First-principles data

1. hexagonal PdCaP (space group P6₃/mmc), under biaxial strain of -2% in the (10-10) plane: r2SCAN meta-GGA D(E) averaged from about 0.2 eV below to about 0.2 eV above E_F 0.594 states/eV per atom, energy relative to the unstrained structure 7.426 meV/atom, half-trace of the in-plane stress tensor (compression negative) -2.936 GPa
2. cubic RuCr₂ (space group Fd-3m), at a pressure of 4.5 GPa: DFT (PBEsol) D(E) averaged from about 0.2 eV below to about 0.2 eV above E_F 0.748 states/eV per atom
3. rhombohedral Zr₂TiV₂N₅ (space group R3m): vdW-DF-cx D(E) averaged from about 0.2 eV below to about 0.2 eV above E_F 0.511 states/eV per atom
4. monoclinic AlAg₂ (space group C2/c): DFT-LDA D(E) averaged from about 0.2 eV below to about 0.2 eV above E_F 0.295 states/eV per atom
5. monoclinic GaMo₂C (space group C2/m): r2SCAN meta-GGA D(E) averaged from about 0.2 eV below to about 0.2 eV above E_F 0.541 states/eV per atom, relative energy vs. the P63/mmc polymorph 42.15 meV/atom
6. rhombohedral CoFe₇ (space group R-3m): DFT (PBEsol) D(E) averaged from about 0.2 eV below to about 0.2 eV above E_F 0.878 states/eV per atom, spin polarization P close to the Fermi level 34.90 %, largest on-site spin moment 2.450 μB
7. HfIr2Cu (space group P4/mmm): DFT (PBEsol) D(E) averaged from about 0.2 eV below to about 0.2 eV above E_F 0.794 states/eV per atom, mean Fermi speed 3.194 10⁵ m/s, isotropic shear modulus μ (Hill approximation) 114.8 GPa, VRH-averaged elastic modulus E 299.0 GPa, C11 370.4 GPa, C12 181.0 GPa
8. body-centered cubic Nb: LAK D(E) averaged from about 0.2 eV below to about 0.2 eV above E_F 1.522 states/eV per atom, mean Fermi speed 5.516 10⁵ m/s
9. MgTaAu6 (space group P4/mmm): HSE06 hybrid DFT D(E) averaged from about 0.2 eV below to about 0.2 eV above E_F 0.415 states/eV per atom
10. cubic AgTa₃ (space group Pm-3n): r2SCAN meta-GGA D(E) averaged from about 0.2 eV below to about 0.2 eV above E_F 1.463 states/eV per atom, isotropic shear modulus μ (Hill approximation) 55.68 GPa, VRH-averaged elastic modulus E 152.5 GPa, C11 355.2 GPa, C12 114.5 GPa, C44 31.30 GPa
11. hexagonal SnPbCu₂La₂ (space group P-6m2), under biaxial strain of -0.8% in the (0001) plane: DFT (PBEsol) D(E) averaged from about 0.2 eV below to about 0.2 eV above E_F 0.331 states/eV per atom, energy relative to the unstrained structure 1.495 meV/atom, half-trace of the in-plane stress tensor (compression negative) -1.221 GPa
12. tetragonal ZnTiLa₂As₂O₂ (space group P-4m2), same cell size and shape as La₂TiZnSb₂O₂: GAM D(E) averaged from about 0.2 eV below to about 0.2 eV above E_F 0.931 states/eV per atom
13. Fe7Ni2 (space group P-3m1), +1.2% biaxial strain in the (0001) plane: DFT (PBEsol) D(E) averaged from about 0.2 eV below to about 0.2 eV above E_F 1.124 states/eV per atom, spin polarization P close to the Fermi level -67.39 %, largest on-site spin moment 2.630 μB, magnetocrystalline anisotropy energy (positive for an easy axis) -0.022 meV/atom, magnetocrystalline anisotropy energy density (positive for an easy axis) -0.313 MJ/m³, orbital moment of the most magnetic element 0.047 μB
14. NbWGe (space group P4/nmm): DFT (PBEsol) D(E) averaged from about 0.2 eV below to about 0.2 eV above E_F 0.680 states/eV per atom
15. tetragonal Pd₂FeMn₃ (space group P4/mmm): WC D(E) averaged from about 0.2 eV below to about 0.2 eV above E_F 0.769 states/eV per atom, spin polarization P close to the Fermi level 19.87 %, largest on-site spin moment 3.671 μB
16. tetragonal PtFe₇ (space group I4/mmm): HSE06 hybrid DFT D(E) averaged from about 0.2 eV below to about 0.2 eV above E_F 0.253 states/eV per atom, spin polarization P close to the Fermi level -5.95 %, largest on-site spin moment 3.350 μB
17. trigonal Pd₂CoTi₂Si₄ (space group P-3m1): DFT (PBEsol) D(E) averaged from about 0.2 eV below to about 0.2 eV above E_F 0.597 states/eV per atom
18. monoclinic Sn₄Ag₂Au (space group C2/m): DFT (PBEsol) D(E) averaged from about 0.2 eV below to about 0.2 eV above E_F 0.390 states/eV per atom
19. tetragonal Mn₂LaSiGeC (space group P4mm): HISS D(E) averaged from about 0.2 eV below to about 0.2 eV above E_F 0.263 states/eV per atom, spin polarization P close to the Fermi level 46.31 %, largest on-site spin moment 3.728 μB
20. orthorhombic La₄GeSi₃ (space group Pmm2), under biaxial strain of +1.5% in the (001) plane: r2SCAN+SOC D(E) averaged from about 0.2 eV below to about 0.2 eV above E_F 0.860 states/eV per atom
21. tetragonal Pt₃W (space group P4/mmm): r2SCAN meta-GGA D(E) averaged from about 0.2 eV below to about 0.2 eV above E_F 0.710 states/eV per atom, mean Fermi speed 5.637 10⁵ m/s
22. monoclinic Sc₄PAsBi₂ (space group P2/m), under biaxial strain of -2% in the (010) plane: r2SCAN+rVV10 D(E) averaged from about 0.2 eV below to about 0.2 eV above E_F 0.204 states/eV per atom
23. InAl3N2Sb2 (space group Cmm2): r2SCAN meta-GGA D(E) averaged from about 0.2 eV below to about 0.2 eV above E_F 0.254 states/eV per atom
24. rhombohedral ZnRh₄Zr₂Y (space group R-3m): rSCAN D(E) averaged from about 0.2 eV below to about 0.2 eV above E_F 0.660 states/eV per atom